crystal  symmetry  functional  result
zinc indium fluoride Zn<sub>3</sub>In<sub>2</sub>F<sub>8</sub>  C2/m  r2SCAN+rVV10  b-axis hole mass m<sub>h</sub>,b 1.2 m_e; hole effective mass along a direction 13° from [10−1] 1.3 m_e; hole effective mass at 31° from the c* axis 5.8 m_e
LaCo3O6  C2/m  r2SCAN+U  hole band mass in a direction inclined at 7° to [100] 2.6 m_e; b-axis hole mass m<sub>h</sub>,b 2.9 m_e; hole effective mass at 7° from the c* axis 3.5 m_e